Computed values

According to r2SCAN, VMnFe4Si2 (R-3m) has a quadrupole coupling size (Mn) of 5.83 MHz, a highest NQR line (Mn) of 1.75 MHz, a field gradient Vzz (Si) of 0.38 ×10²¹ V/m² and a field gradient's asymmetry (Si) of 0.00. At the r2SCAN level, KLiSiP2 (C2/m) shows a quadrupole coupling size (Li) of 0.080 MHz, a highest NQR line (Li) of 0.040 MHz, a field gradient Vzz (Si) of -0.51 ×10²¹ V/m² and a field gradient's asymmetry (Si) of 0.73. According to r²SCAN+U, Rb2MnF5 (P4/mmm) has a quadrupole coupling size (Mn) of 53.0 MHz and a highest NQR line (Mn) of 15.9 MHz. According to r2SCAN, NaAlSi3O8 (Pc) has a quadrupole coupling size (Al) of 0.955 MHz and a highest NQR line (Al) of 0.271 MHz. According to r²SCAN+rVV10, C6HCl6N (Pbcm) has a quadrupole coupling size (N) of 4.64 MHz and a highest NQR line (N) of 3.51 MHz. At the r2SCAN level, ZrTi2Rh2In3 (Amm2) shows a quadrupole coupling size (Ti) of 20.7 MHz, a highest NQR line (Ti) of 4.38 MHz, a field gradient Vzz (Rh) of 8.39 ×10²¹ V/m² and a field gradient's asymmetry (Rh) of 0.17. At the r2SCAN level, La4Co2Cu (Cmcm) shows a quadrupole coupling size (Cu) of 7.37 MHz and a highest NQR line (Cu) of 3.90 MHz. At the r2SCAN level, La2Ni4Ga3Ge (P-4m2) shows a quadrupole coupling size (Ge) of 33.2 MHz and a highest NQR line (Ge) of 5.53 MHz. According to r2SCAN, Hf4CoNiAs2 (Pm) has a quadrupole coupling size (Ni) of 15.0 MHz and a highest NQR line (Ni) of 8.05 MHz. At the r2SCAN level, LaCoN3 (P-1) shows a quadrupole coupling size (Co) of 38.0 MHz and a highest NQR line (Co) of 7.75 MHz. At the r²SCAN+U+rVV10 level, CsRb2Mn3Cl9 (R-3m) shows a quadrupole coupling size (Rb) of 3.33 MHz and a highest NQR line (Rb) of 1.67 MHz. At the r2SCAN level, CaCu4Ga8 (I4/mmm) shows a quadrupole coupling size (Cu) of 9.13 MHz and a highest NQR line (Cu) of 4.63 MHz. At the r2SCAN level, EuPtAs (I4_1md) shows a quadrupole coupling size (As) of 51.7 MHz and a highest NQR line (As) of 25.9 MHz. According to r2SCAN, CuGa2Al6 (Immm) has a quadrupole coupling size (Ga) of 0.991 MHz and a highest NQR line (Ga) of 0.570 MHz. According to r2SCAN, Ba2Cu2Sn (C2/c) has a quadrupole coupling size (Cu) of 47.9 MHz, a highest NQR line (Cu) of 24.6 MHz, a field gradient Vzz (Sn) of 8.03 ×10²¹ V/m² and a field gradient's asymmetry (Sn) of 0.31. At the r²SCAN+rVV10 level, BaAl2Sb2 (R-3m) shows a quadrupole coupling size (Al) of 9.29 MHz, a highest NQR line (Al) of 2.79 MHz, a field gradient Vzz (Sb) of -11.9 ×10²¹ V/m², a field gradient's asymmetry (Sb) of 0.00, a quadrupole coupling size (Sb) of 156 MHz and a highest NQR line (Sb) of 46.7 MHz. According to r2SCAN, K2In2B2P4O16(OH)2 (P-1) has a quadrupole coupling size (In) of 29.0 MHz, a highest NQR line (In) of 4.66 MHz, a field gradient Vzz (H) of 4.11 ×10²¹ V/m², a field gradient's asymmetry (H) of 0.12, a quadrupole coupling size (H) of 0.284 MHz and a highest NQR line (H) of 0.221 MHz. At the r2SCAN level, CaLa2Ru (C2/m) shows a quadrupole coupling size (Ru) of 162 MHz and a highest NQR line (Ru) of 48.1 MHz. At the r²SCAN+U level, KPuVO5 (C2/c) shows a quadrupole coupling size (V) of 1.29 MHz and a highest NQR line (V) of 0.266 MHz. According to r2SCAN, YbRu2Ge2 (I4/mmm) has a quadrupole coupling size (Ge) of 34.4 MHz and a highest NQR line (Ge) of 5.73 MHz. At the r2SCAN level, Y3FeAl3Ge2 (P-62m) shows a quadrupole coupling size (Al) of 9.41 MHz, a highest NQR line (Al) of 2.81 MHz, a field gradient Vzz (Ge) of -8.05 ×10²¹ V/m², a field gradient's asymmetry (Ge) of 0.00, a quadrupole coupling size (Ge) of 38.1 MHz and a highest NQR line (Ge) of 6.36 MHz. According to r²SCAN+U+rVV10, C4H12Cu3Mo2N2O10 (P-1) has a quadrupole coupling size (Mo) of 3.79 MHz and a highest NQR line (Mo) of 1.12 MHz. At the r2SCAN level, ScCrMnC2 (C2/m) shows a quadrupole coupling size (Cr) of 19.0 MHz, a highest NQR line (Cr) of 10.9 MHz, a field gradient Vzz (Mn) of -4.42 ×10²¹ V/m², a field gradient's asymmetry (Mn) of 0.28, a quadrupole coupling size (Mn) of 35.3 MHz and a highest NQR line (Mn) of 10.4 MHz. At the r²SCAN+U level, CaMoF6 (C2/m) shows a quadrupole coupling size (Mo) of 9.08 MHz and a highest NQR line (Mo) of 2.72 MHz.